crystal & theory & energy per unit interface area [J/m2] \\
\hline
OsB$_2$/3C-SiC (110) interface & r²SCAN & 2.46 \\